First-principles data

compound & space group & case & theory & result \\
\hline
CaCuO$_{2}$ & P4/mmm & - & PBEsol+DMFT & maximum PM-phase persistent d-shell moment 0.220 μB; maximum instantaneous local moment of a d shell 0.789 μB \\
Mn$_{2}$N & P$\bar{3}$1m & $\mathrm{V_{Mn}}^{0}$, supercell of 27 atoms & PBEsol+DMFT & maximum PM-phase persistent d-shell moment 2.338 μB; maximum instantaneous local moment of a d shell 2.921 μB \\
Mg4FeCu15In4 & R3m & - & PBEsol+DMFT & maximum PM-phase persistent d-shell moment 2.281 μB; maximum instantaneous local moment of a d shell 2.534 μB \\
NbCr$_{2}$S$_{6}$ & C2/m & - & PBEsol+DMFT & maximum PM-phase persistent d-shell moment 2.698 μB; maximum instantaneous local moment of a d shell 3.036 μB \\
MnSn$_{2}$ & I4/mcm & $\mathrm{Ta_{Mn}}$, 1/8 substitution & PBEsol+DMFT & maximum PM-phase persistent d-shell moment 2.995 μB; maximum instantaneous local moment of a d shell 3.275 μB \\
Ba$_{2}$ZrFeO$_{6}$ & I4/mmm & $\mathrm{V_{O}}^{0}$, supercell of 30 atoms & PBEsol+DMFT & maximum PM-phase persistent d-shell moment 4.633 μB; maximum instantaneous local moment of a d shell 4.666 μB \\
Sr$_{2}$RuGa$_{6}$ & P$\bar{3}$ & - & PBEsol+DMFT & maximum PM-phase persistent d-shell moment 0.079 μB; maximum instantaneous local moment of a d shell 1.448 μB \\
SmCoSb2 & P4/nmm & (100) surface, 8.6 Å film & PBEsol+DMFT & maximum PM-phase persistent d-shell moment 0.443 μB; maximum instantaneous local moment of a d shell 1.453 μB; ratio of the quasiparticle effective mass to the band mass 1.448 \\
FeRhS4 & P21/c & (010) surface, 8.2 Å film & PBEsol+DMFT & maximum PM-phase persistent d-shell moment 0.397 μB; maximum instantaneous local moment of a d shell 1.574 μB; ratio of the quasiparticle effective mass to the band mass 1.548 \\
MnFe$_{6}$Ni$_{7}$ & P4/mmm & - & PBEsol+DMFT & maximum PM-phase persistent d-shell moment 2.355 μB; maximum instantaneous local moment of a d shell 2.882 μB \\
CoAg$_{3}$Zn$_{4}$ & P4/mmm & - & PBEsol+DMFT & maximum PM-phase persistent d-shell moment 0.211 μB; maximum instantaneous local moment of a d shell 1.348 μB; ratio of the quasiparticle effective mass to the band mass 1.258 \\
Fe$_{14}$CoPt & Pm$\bar{3}$m & $\mathrm{V_{Fe}}^{0}$ (site 1 of 3), supercell of 32 atoms & PBEsol+DMFT & maximum PM-phase persistent d-shell moment 2.275 μB; maximum instantaneous local moment of a d shell 2.624 μB \\
TiCl$_{3}$ & C2/c & - & PBEsol+DMFT & maximum PM-phase persistent d-shell moment 0.949 μB; maximum instantaneous local moment of a d shell 1.419 μB \\
Co$_{2}$Si & Pnma & $\mathrm{Li_{Si}}$, 1/8 substitution & PBEsol+DMFT & maximum PM-phase persistent d-shell moment 0.498 μB; maximum instantaneous local moment of a d shell 1.476 μB \\
Nb$_{3}$MoCo$_{8}$ & P3m1 & $\mathrm{Cu_{Co}}$ (site 4 of 4), with 12.5% copper & PBEsol+DMFT & maximum PM-phase persistent d-shell moment 0.477 μB; maximum instantaneous local moment of a d shell 1.831 μB \\
NiAu$_{2}$Zn & P4mm & - & PBEsol+DMFT & maximum PM-phase persistent d-shell moment 0.102 μB; maximum instantaneous local moment of a d shell 0.940 μB; ratio of the quasiparticle effective mass to the band mass 1.340 \\
Co$_{5}$Pt$_{2}$ & C2/m & - & PBEsol+DMFT & maximum PM-phase persistent d-shell moment 0.936 μB; maximum instantaneous local moment of a d shell 1.685 μB; ratio of the quasiparticle effective mass to the band mass 2.383 \\
MnGa$_{2}$S$_{2}$Se$_{2}$ & P1 & $\mathrm{Hg_{Ga}}$ (site 2 of 2), 1/10 substitution & PBEsol+DMFT & maximum PM-phase persistent d-shell moment 4.775 μB; maximum instantaneous local moment of a d shell 4.799 μB \\
(001) CrAsTe surface & P2$_{1}$3 & 9.4 Å thick & PBEsol+DMFT & maximum PM-phase persistent d-shell moment 3.490 μB; maximum instantaneous local moment of a d shell 3.690 μB \\
Mn$_{2}$CoAl & F$\bar{4}$3m & - & PBEsol+DMFT & maximum PM-phase persistent d-shell moment 3.165 μB; maximum instantaneous local moment of a d shell 3.420 μB \\
Ru$_{2}$CoAl$_{2}$ & I4/mmm & - & PBEsol+DMFT & maximum PM-phase persistent d-shell moment 1.575 μB; maximum instantaneous local moment of a d shell 1.923 μB; ratio of the quasiparticle effective mass to the band mass 2.934 \\
As1 Cu1 Ga1 Pd4 & #123 & neutral gallium vacancy (V_Ga), 28-atom supercell & PBEsol+DMFT & maximum PM-phase persistent d-shell moment 0.020 μB; maximum instantaneous local moment of a d shell 0.736 μB \\
VB$_{2}$F$_{8}$ & C2/m & $\mathrm{B_{i}}^{0}$, supercell of 33 atoms & PBEsol+DMFT & maximum PM-phase persistent d-shell moment 3.676 μB; maximum instantaneous local moment of a d shell 3.722 μB \\
RhMnSe4 & P2/m & - & PBEsol+DMFT & maximum PM-phase persistent d-shell moment 3.167 μB; maximum instantaneous local moment of a d shell 3.401 μB \\